r²SCAN+U run on CaMn(PO4)2 (C2/m) finished: electrons per atom (filled shells, Mn 3d) = 4.8, band centre from the valence band top (filled shells, Mn 3d) = -4.39 eV, electrons per atom (filled shells, P 3p) = 1.0, band centre from the valence band top (filled shells, P 3p) = -5.15 eV, electrons per atom (filled shells, O 2p) = 5.0, band centre from the valence band top (filled shells, O 2p) = -2.99 eV
HSE06 run on RaMnAm2S5 (No. 140) finished: computed band gap = 0.9 eV
r2SCAN run on Y2Cu3Ga6 (P-62m) finished: mean Bader charge (Y) = 1.72 e, mean Bader charge (Cu) = -0.75 e, mean Bader charge (Ga) = -0.20 e
r2SCAN run on KNa4CuO2Te (No. 123) finished: volume = 22 Å³/atom
r²SCAN+rVV10 run on AgAsS3 (No. 62) finished: electron mass within layers = 1.6 m_e, electron density of states mass = 4.0 m_e, effective density of conduction states at 300 K = 2e+20 per cm³, distance to the next conduction band = 0.00 eV, hole mass = 1.0 m_e, hole mass within layers = 0.80 m_e
HSE06 run on KAg3F6 (No. 65) finished: computed gap of one spin = 1.73 eV
r²SCAN with spin–orbit coupling run on WCrRh6 (No. 187) finished: magnetic anisotropy constant = 0.32 MJ/m³, magnetic anisotropy energy = 0.22 meV per magnetic atom
r2SCAN run on Ti2Ru5SiB2 (No. 127) finished: field gradient Vzz (B) = 0.09 ×10²¹ V/m², field gradient's asymmetry (B) = 0.33, quadrupole coupling size (B) = 0.093 MHz, highest NQR line (B) = 0.047 MHz
r²SCAN+rVV10 run on V2SiTe4 (P21/c) finished: mean Bader basin volume (V) = 10.9 Å³, mean Bader basin volume (Si) = 15.5 Å³, mean Bader basin volume (Te) = 33.2 Å³
r²SCAN+rVV10 run on Y3BiSe (No. 62) finished: formation energy = -1.3 eV/atom
r2SCAN run on Ti2WB6 (P6/mmm) finished: volume = 9 Å³/atom
r²SCAN with spin–orbit coupling run on LaLuO3 (Pnma) finished: valence spin splitting = 0.00 meV, valence spin splitting coefficient α = 0.00 eV Å, conduction spin splitting = 0.00 meV, conduction spin splitting coefficient α = 0.00 eV Å